DFT results

Within r2SCAN, Na3SF [Pnma] is found to have an energy separation between the two highest valence bands of 0.00 eV.
Pb3Po2I2 [C2/m] was studied in r2SCAN+rVV10, where its energy separation between the two highest valence bands equals 0.56 eV.